Simulation summary

| formula | space group | method | hole mass (harmonic mean over directions) [m_e] |
|---|---|---|---|
| Sr4ZnS5 | I4/mmm | r2SCAN+D4 | 0.872 |